[DFT (PBE)] LiAgO in P63/mmc: volume = 12 Å³ per atom